1. OsHBr2Cl4 (C2/m, #12), biaxially strained by -3% in the (100) plane: CHGNet 0.3.0+D3(BJ) (machine-learned potential) volume 23.4 Å3/atom